First-principles data

[r2SCAN meta-GGA] MgPdAu in Cmcm: electronic density of states N(E_F) with SO coupling = 0.27 per eV per atom
[r2SCAN+rVV10] Tl2Mn2TiTe6 in C2/m: electronic density of states N(E_F) with SO coupling = 0.43 per eV per atom